DFT results

With r2SCAN+rVV10, we obtain for HgSb<sub>2</sub> (space group I4<sub>1</sub>/amd, no. 141) an optical reflectivity R at 450 nm of 80 %, an optical reflectivity R at 550 nm of 79 %, an optical reflectivity R at 633 nm of 78 % and an optical reflectivity R at 650 nm of 78 %.
Calculations on Co<sub>3</sub>Ru (space group P6<sub>3</sub>/mmc, no. 194) with DFT (r2SCAN) yield a real part of the dielectric constant at a wavelength of 633 nm of -5.7 and an imaginary permittivity ε″ at 633 nm of 34.
With DFT (r2SCAN), we obtain for recoil-free γ-ray resonance absorption by iridium-193 in MnRuIr<sub>4</sub> (space group Pmmm, no. 47) a mean isomer shift δ with respect to metallic iridium of 0.49 mm/s.
Calculations on Mn<sub>2</sub>Sb<sub>3</sub>O<sub>5</sub>I<sub>3</sub> (space group P-1, no. 2) with r2SCAN+U+rVV10 yield a volume of 23 Å^3/atom.
Calculations on InCrUO<sub>6</sub> (space group P-31c, no. 163) with r2SCAN+U yield an effective density of states in the valence band at 300 K of 4.7e+20 cm⁻³, an energy offset ΔE to the next same-spin valence band of 0.00 eV and an energy offset to the valence-band maximum of the other spin channel of 0.72 eV.
Calculations on CrCoRh<sub>2</sub> (space group I4/mmm, no. 139) with DFT (r2SCAN) yield a computed bandgap of 0.0 eV.
Calculations on Zr<sub>3</sub>Mn (space group P4/mmm, no. 123) with DFT (r2SCAN) yield a real part of the dielectric constant at a wavelength of 633 nm of -6.9 and an imaginary permittivity ε″ at 633 nm of 18.
Calculations on C<sub>5</sub>H<sub>2</sub>Cl<sub>2</sub>N<sub>4</sub> (space group P2<sub>1</sub>2<sub>1</sub>2<sub>1</sub>, no. 19) with r2SCAN+rVV10 shifted to the HSE06 gap yield a direct-transition absorption onset at α = 1 × 10⁴ cm⁻¹ of 4.33 eV, a computed excess of the optical onset over the energy gap of 0.04 eV, a direct-transition absorption onset at α = 10 × 10⁴ cm⁻¹ of 4.53 eV, an α<sub>dir</sub>(589 nm) of 0.00 per μm and a photovoltaic efficiency limit of a 0.5 μm film from direct optical transitions of 0.0 %.
With r2SCAN+rVV10, we obtain for dicesium trisulfide (space group Cmc2<sub>1</sub>, no. 36) a Pugh's ratio B/G of 2.13, a speed of longitudinal sound waves of 2.64 km/s, a sound velocity v<sub>T</sub> (shear mode) of 1.42 km/s, a mean sound speed of 1.58 km/s, a Debye temperature θ<sub>D</sub> of 147 K and a minimal lattice thermal conductivity (k<sub>min</sub>) of 0.29 W/(m K).
With hybrid DFT (HSE06), we obtain for CeYN2 (space group R-3m) a largest absolute integrated magnetization in any Ce atomic sphere of 0.85 Bohr magnetons.
With r2SCAN+rVV10, we obtain for Tl<sub>5</sub>I<sub>5</sub>Br (space group C2/m, no. 12) a barycentre of the filled part of the Br 4p band referenced to the Fermi energy of -2.29 eV.
With DFT (r2SCAN), we obtain for MgCuAg<sub>2</sub> (space group I-4m2, no. 119) a 3d orbital population per Cu atom (occupied states) of 9.8, a barycentre of the filled part of the Cu 3d band referenced to the Fermi energy of -2.69 eV, a 4d orbital population per Ag atom (occupied states) of 9.9 and a barycentre of the filled part of the Ag 4d band referenced to the Fermi energy of -5.27 eV.
Calculations on AgRhF6 (space group P-1) with DFT (r2SCAN) yield a first-order pressure coefficient of the electronic gap of 1.7 meV/GPa, a computed band gap volume deformation potential of -0.05 eV, a computed dE_g^dir/d ln V of -0.24 eV, a slope of ln(magnetic moment) vs. ln(volume) of 0.00 and a bulk modulus of 27.2 GPa.
Calculations on Cs3Np3ZrS8 (space group R-3m) with r2SCAN+rVV10 yield an unsigned on-site spin magnetic moment (Np, w/ SOC) of 3.44 Bohr magnetons and a total spin magnetic moment with spin-orbit coupling of 11.60 μB per formula unit.
Calculations on Fr2RbIrF6 (space group Fm-3m) with DFT (r2SCAN) yield a 4p orbital population per Rb atom (occupied states) of 6.0, a normalized first moment of the occupied Rb 4p projected density of states about the VBM of -10.49 eV, a 5d orbital population per Ir atom (occupied states) of 7.0, a normalized first moment of the occupied Ir 5d projected density of states about the VBM of -1.72 eV, a 2p orbital population per F atom (occupied states) of 5.7 and a normalized first moment of the occupied F 2p projected density of states about the VBM of -4.79 eV.
Calculations on Y<sub>6</sub>Ru<sub>5</sub>Zn (space group Cmmm, no. 65) with DFT (r2SCAN) yield a shortest Y–Ru bond length of 2.91 angstrom and a shortest Y–Zn bond length of 2.99 angstrom.